compound & space group & case & functional & remark & result \\
\hline
gallium arsenide GaAs & - & As interstitial, lowest formation energy configuration for each q & DD-r²SCAN & - & P_min (q = 0), lowest principal value of the elastic dipole tensor P_ij (P > 0 for expansion) 6.4 eV; middle principal value of the elastic dipole tensor P_ij at q = 0 (positive = expands the crystal) 12.3 eV; maximum eigenvalue of the elastic dipole tensor P_ij for q = 0 (positive = expansive) 19.1 eV \\
amorphous In-Zn oxide (In:Zn = 1:2) & - & In atom (bonded to 5 O; 3.98 Å from the defect) at an O vacancy holding one H (charge +1; as H on metal; the missing O was bonded to 1 In and 3 Zn; nearest metals Zn at 1.6 Å, Zn at 2.3 Å, In at 2.3 Å, Zn at 2.9 Å and Zn at 3.6 Å) & r2SCAN & not checked against measurements; a learned potential made the glass; includes a lasting rearrangement of the glass; without the cell's charged background, about 0.2 eV higher per unit of positive charge; with the core hole its sign may differ & ΔE_B(In 1s, initial state) with respect to the pristine-film In average -0.24 eV; change in the atom's initial-state In 1s binding energy on introducing the defect -0.43 eV \\
tetragonal BaTiO3 & P4mm & Ru on Ti's site, in the growth that favours it most, with chemical potentials relative to the elements of -1.98 eV for Ru and -8.73 eV for Ti & r²SCAN with HSE06 band edges & the perfect host is probably unstable at 0 K; not checked against measurements & E_form at the VBM (q = +4) -4.21 eV; E_form at the VBM (q = +3) -3.58 eV; E_form at the VBM (q = +2) -2.88 eV; E_form at the VBM (q = +1) -1.97 eV; E_form at the VBM (q = 0) 0.10 eV; E_form at the VBM (q = -1) 2.33 eV \\
a-InGaZnO4 & - & Zn atom (bonded to 4 O; to 5 O without the defect; 3.78 Å from the defect) at an O vacancy holding two H (charge +2; as one H on metal and a hydroxyl; the missing O was bonded to 2 In, 1 Ga and 1 Zn; nearest metals In at 2.0 Å, Zn at 2.1 Å, Ga at 2.3 Å, In at 2.8 Å and Zn at 3.2 Å) & r2SCAN & not checked against measurements; a learned potential made the glass; without the cell's charged background, about 0.2 eV higher per unit of positive charge; with the core hole its sign may differ & ΔE_B(Zn 1s, initial state) with respect to the pristine-film Zn average -0.02 eV; change in the atom's initial-state Zn 1s binding energy on introducing the defect 0.42 eV \\
gas-phase ion-pair formation e⁻ + RuCp(CO) → RuCp⁻ + CO⁺ + e⁻ & - & - & B2GP-PLYP-D3(BJ)//ωB97X-D3(BJ) & not checked against measurements; a ground state's spin is unsure & thermodynamic threshold energy at 0 K 16.11 eV \\
the reaction Ir(C2H4)2* → Ir(C2H4)* + C2H4* on Si-terminated IrSi(011) (axes b < a < c) & - & - & optB88-vdW//rev-vdW-DF2 & this method puts whole depositions too far uphill & reaction energy with each species adsorbed separately 0.09 eV \\
bare Cu(111) & - & (cyclopentadienyl)tris(dimethylamido)hafnium adsorbed, 0.88 nm² cell & RPBE//r²SCAN+rVV10 & not checked against measurements; crowded by its periodic images & E_ads of the molecule (negative = bound) 2.19 eV \\
a-InGaZnO (In:Ga:Zn = 2:1:2) & - & O atom (neighbours In at 2.09 Å (which has 6 O), In at 2.09 Å (4 O), In at 2.10 Å (6 O); 2.4 Å from the defect) at interstitial H (charge -1; as H on metal; nearest metals Ga at 1.7 Å, Ga at 1.8 Å, In at 2.7 Å, Zn at 3.0 Å and Ga at 3.3 Å) & LAK ΔSCF on r²SCAN geometries & not checked against measurements; a learned potential made the glass; usually not the lowest form at this charge; without the cell's charged background, about 0.2 eV higher per unit of positive charge & ΔE_B(O 1s) with respect to the pristine-film O average -0.74 eV \\
aluminum nitride AlN & - & substitutional Ge impurity at the N site, lowest formation energy configuration for each q & HSE06 & not checked against measurements & (0/-1) charge transition level above the VBM at -1.5% hydrostatic volume change 2.962 eV; (0/-1) charge transition level above the VBM at +1.5% hydrostatic volume change 2.900 eV; ε(0/-1) − E_VBM at -2% biaxial (001) strain 3.287 eV; ε(0/-1) − E_VBM at +2% biaxial (001) strain 2.743 eV; Fermi level above E_V at which the stable charge state changes between 0 and -1, for the lowest-energy defect orientation at -1% strain under uniaxial stress along [100] 3.049 eV; Fermi level above E_V at which the stable charge state changes between 0 and -1, for the lowest-energy defect orientation at +1% strain under uniaxial stress along [100] 2.907 eV \\
anatase TiO2 & - & Al at an interstitial site, at the global minimum of its migration energy profile & HSE06 & not checked against measurements & relaxation volume in charge state +3 with the Fermi level at the valence band maximum 10.4 Å³; defect relaxation volume in charge state +3 at E_F = E_CBM 9.8 Å³ \\
Ir(111)-(2×2)-O (θ = 1/4, fcc sites) & - & surface Ir atom (bonded to 9 Ir, and to C and Al of the adsorbate; 1.0 Å below the adsorbate-free surface's top heavy atom) beside reacted AlEt3 (split into C4H10Al (on Ir and O) and C2H5 (on O)), at a coverage of 0.98/nm² & PBEsol ΔSCF on r²SCAN+rVV10 geometries & its lab check passed, but had no case like this; other products may be lower & Ir 4f7/2 BE (vs. E_F, one-point calibration to experiment) 60.40 eV; ΔBE(Ir 4f7/2) vs. the substrate peak -0.40 eV \\
the aqueous cleavage of the Si-Sn bond of SiH3-SnH3 (a cluster model of SiGeSn) by water & - & 3 further explicit waters, in pure water, direct path with no adduct & LC-ωPBE-D3(BJ)/SMD//B3LYP-D4 & this method missed its lab check; the change with temperature is unreliable & log10 of the pseudo-first-order Eyring rate constant per bond in s⁻¹ at 80 °C in pure water -1.8; log10 of the pseudo-first-order Eyring rate constant per bond in s⁻¹ at 160 °C in pure water -0.2 \\
amorphous Si2N2O with 1.7 NH2, 3.4 OH and 3.4 NH per nm² & - & reaction O-H* + SiHCl3 → O-SiHCl2* + HCl, 1.18 nm² cell & HSE06-D3(BJ)//r²SCAN+rVV10 & not checked against measurements; its edge-sharing tetrahedra may be unusually reactive; one patch of a glass that a learned potential made; the slab has a lower form & reaction energy including product desorption, relative to the separated reactants -0.67 eV \\
α-quartz SiO2 & - & substitutional Os impurity at the Si site, spin magnetic moments of 3 and 2 μB in charge states -1 and -2, respectively, metastable in charge state -1 & r2SCAN & such values missed their lab check & structural relaxation energy of the q = -1 state from the atomic positions of the q = -2 state 1.34 eV; Huang–Rhys factor in charge state -1, starting from the geometry of charge state -2 54; effective phonon energy at charge -1, -1/-2 configuration coordinate 20 meV; structural relaxation energy of the q = -2 state from the atomic positions of the q = -1 state 1.19 eV; Huang–Rhys factor in charge state -2, starting from the geometry of charge state -1 37; effective phonon energy at charge -2, -1/-2 configuration coordinate 25 meV \\
In-doped wurtzite Al0.67Sc0.33N with In on 2.08% of cation sites & - & σ = 0, monodomain, single SQS configuration, Al31Sc16InN48 & LDA & not checked against measurements & elastic stiffness constant C11 306 GPa; elastic stiffness constant C12 158 GPa; elastic stiffness constant C13 141 GPa; elastic stiffness constant C33 188 GPa; elastic stiffness constant C44 99 GPa \\
CH3N* dissociation to CH2N* + H* at the (111) surface of rhodium & - & - & optB88-vdW//rev-vdW-DF2 & the same calculation in rev-vdW-DF2 missed its lab check & activation energy from the adsorbed reactant 1.00 eV \\
complex formation in water (SO4²⁻ + [Al(H2O)6]³⁺ ⇌ [Al(SO4)(H2O)5]⁺ + H2O) & - & ligand, in any protonation state: sulfate & ωB97M-V/SMD//B3LYP-D4 with no outer waters & this method missed its lab check; the method's mean absolute error on like measurements is 8.1 log units & log stability constant (log₁₀ K) at 25 °C 17.2; standard reaction Gibbs energy at 25 °C -98.4 kJ/mol \\
Mo at the Σ5 (210)[001] symmetric tilt grain boundary in bcc W & - & substituting on the most compressed W site, one solute atom per 0.90 nm² & r2SCAN & this method missed its lab check & E_seg relative to a substitutional site in bulk W (negative if bound) -0.08 eV \\
Ga(PH3) + Cl⁻ channel of DEA to gaseous GaCl(PH3) & - & - & PBE0-D3(BJ)//ωB97X-D3(BJ) & not checked against measurements & thermodynamic threshold energy at 0 K 1.06 eV \\
splitting of CCC(C)O* into co-products CCO* and C2* on the (321) face of molybdenum & - & - & harmonic transition-state theory on RPBE//rev-vdW-DF2 & - & log10 k_fwd (s⁻¹) at 200 °C 11.1; log10 k_fwd (s⁻¹) at 300 °C 11.4; log10 k_fwd (s⁻¹) at 400 °C 11.7; log10 of the reverse rate constant in s⁻¹ at 300 °C, per site at unit coverages 5.6 \\
*CoI2 → *CoI + *I on the Al/Co-terminated CoAl(110) facet & - & - & r²SCAN+rVV10//rev-vdW-DF2 & the same calculation in rev-vdW-DF2 missed its lab check; the energy of spin polarization is rev-vdW-DF2's; may be too high, as its change with spin is borrowed; the slab's lower magnetic state isn't used & activation energy from the adsorbed reactant 0.47 eV \\
loss of one F atom from adsorbed SiFI2 to the surface, forming SiI2* and F*, on Si-terminated TiSi2 (C54) (111) & - & - & harmonic transition-state theory on rev-vdW-DF2 & this method missed its lab check on barriers & log10 k_fwd (s⁻¹) at 200 °C 7.2; log10 k_fwd (s⁻¹) at 300 °C 8.2; log10 k_fwd (s⁻¹) at 400 °C 8.9; log10 of the reverse rate constant in s⁻¹ at 300 °C, per site at unit coverages 10.0 \\
NH3 overlayer on NiSi(111) with both Ni and Si exposed & - & in-plane cell area 1.16 nm² & r²SCAN+rVV10//rev-vdW-DF2 & not checked against measurements & mean adsorption energy (per adsorbate, negative for favorable adsorption) at a surface density of 0.9 nm⁻² -1.38 eV \\
reaction Hf(N(CH3)2)2(NH)* → Hf(N(CH3)2)(NH)* + N(CH3)2* on Hf/N-terminated HfN(100) & - & - & RPBE//rev-vdW-DF2 & the program warned about an electronic state & activation energy from the adsorbed reactant 1.46 eV \\
clean GaAs(110) surface & - & reaction Bi (adatom) + As (top layer) → Bi (top layer) + As (adatom) (an adatom's exchange into the top layer), A = 1.35 nm² per surface cell & RPBE//r²SCAN+rVV10 & not checked against measurements; a lower path may exist & activation energy E_a 1.39 eV; ΔE‡_rev 0.61 eV \\
aqueous [Cu(NH3)(OH)] complex & - & S = 0 state in a linear coordination environment & ωB97M-V/SMD//B3LYP-D4 with 12 explicit outer waters & - & total IAO charge on the outer water molecules -0.16 e \\
Si(100)-(2×1) with two Cl per dimer, one on each dimer atom & - & SiH3Cl adsorbed, A = 1.18 nm² per cell & ωB97M-V//r²SCAN+rVV10 & not checked against measurements & E_ads of the molecule (negative = bound) -0.23 eV \\
CH2OH* → CH2* + OH* on Ni-terminated δ-Ni2Si(100) (lattice parameters b < a < c) & - & - & optB88-vdW//rev-vdW-DF2 & the same calculation in rev-vdW-DF2 missed its lab check & activation energy from the adsorbed reactant 0.52 eV \\
InF3 (bulk) & R-3c & etch reaction InF3(s) + C2H6(g) → InF2(C2H5)(g) + HF(g) & ωB97M-V//r²SCAN+rVV10 & only r2SCAN+rVV10 has a lab check's verdict & overall reaction energy per removed atom 3.91 eV \\
isolated neutral Ca–Sb atom pair & - & minimum-energy electronic state among those found & scalar-relativistic r²SCAN & - & energy difference ΔE between the second-lowest and lowest electronic configurations found at a separation of 0.9 Å 0.81 eV; energy difference ΔE between the second-lowest and lowest electronic configurations found at a separation of 1 Å 0.23 eV; energy difference ΔE between the second-lowest and lowest electronic configurations found at a separation of 1.2 Å 0.89 eV; energy difference ΔE between the second-lowest and lowest electronic configurations found at a separation of 1.3 Å 0.05 eV; energy difference ΔE between the second-lowest and lowest electronic configurations found at a separation of 1.4 Å 0.72 eV; energy difference ΔE between the second-lowest and lowest electronic configurations found at a separation of 2.2 Å 0.35 eV \\
gaseous Mo(C6H6)⁺ & - & doublet, cation of: (benzene)molybdenum & ωB97X-D3(BJ) & - & Mo–C distance (center to ligand) 2.161 Å \\
gallium nitride GaN & - & substitutional Zn impurity at the Ga site, under the most favourable growth conditions for the dopant, Δμ_Zn = 0 eV and Δμ_Ga = -0.27 eV relative to the elemental phases & r²SCAN with HSE06 band edges & not checked against measurements & E_form at the VBM (q = -1) 3.14 eV; formation energy (E_F = E_g/2) 1.53 eV \\